Calculated properties

We ran r2SCAN+U on CoNbF6 (Cmmm, no. 65) and found that its calculated band-gap energy is 1.04 eV.

We ran r2SCAN on Zr3Al (P42/n, no. 86) (NSP calculation) and found that its calculated band-gap energy is 0.00 eV. When Zr3Al (Pm-3m) is measured, the band gap is 0 eV (a metal, no gap).

We ran r2SCAN on Li9Ca2AlNF13 (I4/mmm) and found that its calculated band-gap energy is 3.10 eV.

When TlAgF4 (P21/c) is calculated with GW (G0W0 from HSE06), the calculated band-gap energy is 2.68 eV.

When Ca4IrAlSi2 (I4/mcm, no. 140) is calculated with r2SCAN, the calculated band-gap energy is 0.00 eV.

We ran r2SCAN on Cu2GeO5 (P-1, no. 2) and found that its calculated band-gap energy is 0.51 eV.

When MnCu2 (Pmma, no. 51) is calculated with r2SCAN, the calculated band-gap energy is 0.00 eV.

We ran HSE06 on Ca2TiReO6 (P21/c, no. 14) and found that its calculated band-gap energy is 1.45 eV.

We ran r2SCAN on MgSnP2 (Pna21, no. 33) and found that its calculated band-gap energy is 1.79 eV.

We ran HSE06 on NaFeB2O6 (C2/c, no. 15) and found that its calculated band-gap energy is 1.59 eV.

When In2CrO3 (C2/m, no. 12) is calculated with r2SCAN+U, the calculated band-gap energy is 1.26 eV.

We ran r2SCAN+U on NaBaTi5OsO14 (R3m) and found that its calculated band-gap energy is 0.48 eV.

We ran HSE06 on Cs3HSe2O8 phase III and found that its calculated band-gap energy is 6.07 eV.

We ran r2SCAN on CuIn2GeO6 (C2/m) and found that its calculated band-gap energy is 0.87 eV.

We ran HSE06 on BaB4O7 (Pmn21) and found that its calculated band-gap energy is 8.73 eV.

When MnPdAs (Pnma, no. 62) is calculated with r2SCAN, the calculated band-gap energy is 0.00 eV.

We ran r2SCAN+rVV10 on Ti2CO2 MXene and found that its calculated band-gap energy is 0.29 eV.

When BaGeO2(SO4) (P21, no. 4) is calculated with r2SCAN, the calculated band-gap energy is 3.77 eV.

We ran r2SCAN on Cu2C (Cmmm, no. 65) and found that its calculated band-gap energy is 0.00 eV.

When LiCaSb (Pnma, no. 62) is calculated with HSE06, the calculated band-gap energy is 1.16 eV.

When Sr2RhO5 (P21/c, no. 14) is calculated with HSE06, the calculated band-gap energy is 1.59 eV.

We ran HSE06 on Ac4Ni3Pt2Hf5Ge4As2F10 (R3m, no. 160) and found that its calculated band-gap energy is 0.29 eV.

When Ti2Ni4P3 (Pnma, no. 62) is calculated with r2SCAN+rVV10, the calculated band-gap energy is 0.00 eV.

When KNa2Sb (P-3m1, no. 164) is calculated with HSEsol, the calculated band-gap energy is 0.97 eV. In the lab, KNa2Sb (cubic, AlCu2Mn type, Fm-3m) shows a band gap of 1.0 eV (p-type).